First-principles data

In5Al3N8 in Cm, no. 8, neutral In-site vacancy (site 3 of 5), 32-atom supercell by DFT-HSE06 -> total magnetic moment per cell 3 μ_B, max. atomic spin moment ms 0.581 μ_B